| compound | case | theory | remark | log10 of the uptake rate on Ru(0001) over that on SiO2 (250 °C) | log10 of the uptake rate on Ru(0001) over that on SiO2 (350 °C) |
|---|---|---|---|---|---|
| clean Ru(0001) compared with amorphous SiO₂ with an OH density of 4.1 nm⁻² | initial uptake of (2,4-dimethylpentadienyl)(ethylcyclopentadienyl)ruthenium with no inhibitor, 10 Pa precursor partial pressure | transition-state theory on optB88-vdW//r2SCAN+rVV10 (no better than guessing on published processes) | r2SCAN+rVV10 missed its lab check on sticking probabilities; first steps on ideal surfaces, not a film's selectivity; one patch of a glass that a learned potential made; the slab has a lower form; this approach missed its lab check on selectivity; uptake on Ru(0001) may be too high; uptake on SiO2 is rough | 4.3 | 3.4 |